[r2SCAN+rVV10] ZnInAsSe [R3m]: vibrational free energy (200 K) = -2 meV/atom
[r2SCAN] Ce2PH2Cl [P-3m1]: energy above hull = 11 meV/atom
[r2SCAN with HSE06 band edges] InSbO₄ [P2₁/c], antisite antimony on the indium sublattice (SbIn), in the growth that favours it most (remark: further charges may be stable): formation energy with Fermi level at valence band top (charge 0) = 0.64 eV
[r2SCAN with hybrid band edges] a-Al₀.₈Si₀.₂O₀.₉₇N₀.₄₂/4H-SiC heterojunction (remark: a learned potential made the glass; this method missed its lab check): hole barrier = 1.304 eV
[r2SCAN+rVV10] BaSrNiIr [R3m]: resistivity times mean free path along worst axis = 83.9 ×10⁻¹⁶ Ω m²
[r2SCAN+rVV10 shifted to the HSE06 gap] C₂₄H₁₈N₆ [P-1]: direct absorption at 589 nm = 0.53 per μm
[r2SCAN] Ba₂ZrVS₆ [Fm-3m]: field gradient Vzz (S) = 3.52 ×10²¹ V/m², field gradient's asymmetry (S) = 0.32, quadrupole coupling size (S) = 5.90 MHz, highest NQR line (S) = 3.00 MHz
[r2SCAN] La₅Pt₄AuAl₁₅ [I4mm]: field gradient Vzz (Au) = 1.09 ×10²¹ V/m², field gradient's asymmetry (Au) = 0.00, quadrupole coupling size (Au) = 14.4 MHz, highest NQR line (Au) = 7.20 MHz